Computed values

Q: What does r²SCAN+SOC give for a barium substitutional on tantalum in WC-type TaN (1-in-18 replacement) (remark: doubtful: it includes the strain energy of another functional's geometry)?
A: The substitution energy is 8.37 eV.

Task: estimate the DFT-r2SCAN result for a (11-20) slab of NiCo₃Fe₃ in R3m (4.9 Å slab).
Answer: net moment 2.17 μB per atom

Q: What does DFT-r2SCAN give for a neutral nitrogen-site vacancy (3-fold site) in NaHCN₂ in Pbcm (40-atom cell, chemical potentials of the pure elements)?
A: The defect formation energy is 3.02 eV.

Q: What does DFT-HSE06 give for the (100) surface of La6ZnIn in I4/mmm (13.2 Å film)?
A: The calculated band gap is 0.00 eV.

Q: What does DFT-HSE06 give for a (001) slab of Mo₂V in Cmcm (13.0 Å slab)?
A: The work function is 4.56 eV.

Task: estimate the r²SCAN+SOC result for a neutral magnesium antisite on the tin site in SnYMg₂N in P4/mmm (supercell size: 30 atoms).
Answer: density of states within about 0.4 eV of the Fermi level 0.162 states/eV per atom

Q: What does DFT-r2SCAN give for Al₄Co₃ in C2/m?
A: The lattice constant a is 6.931 Å, the lattice constant b is 4.001 Å, the lattice constant c is 6.803 Å, the density is 5.330 g/cm³, the mean distance to the nearest neighbour is 2.408 Å and the mean distance from Al to its 11 nearest neighbours is 2.604 Å.

Q: What does DFT-r2SCAN give for a (100) slab of ordered CdSe₀.₅Te₀.₅ in P4/nmm (4.2 Å slab)?
A: The surface energy is 0.30 J/m².

Q: What does MN12-SX give for Ag2SiSTe2 in Cmc21?
A: The median energy of the optical transitions is 4.973 eV.

Q: What does SG4 give for an antimony substitutional on tellurium (site 1 of 2) in ordered HfSe₁.₅Te₀.₅ in P3m1 (1-in-8 replacement)?
A: The density of states within about 0.4 eV of the Fermi level is 0.198 states/eV per atom.

Q: What does vdW-DF-C09 give for a (100) slab of InAuPd₄ in C2/m (4.2 Å slab) (remark: doubtful: it includes the strain energy of another functional's geometry)?
A: The surface energy is 2.03 J/m².

Task: estimate the r²SCAN+D3(BJ) result for a neutral antimony-site vacancy (site 2 of 2) in Al₄PAsSb₂ in I-4 (supercell size: 40 atoms).
Answer: net spin moment of the cell 1 μB and largest spin moment on one atom 0.067 μB